Computed values

At the DFT (PBEsol) level, In3TiO6 in R3 shows a bulk modulus of 152 GPa.

At the DFT (r2SCAN) level, CrNb3N4 in Imm2 (-1.5% biaxial (010) strain at constant perpendicular cell length) shows a density of states at the Fermi level of 0.329 states/eV per atom, an energy relative to the unstrained cell of 11.61 meV/atom and a mean in-plane stress, positive in tension of -12.56 GPa.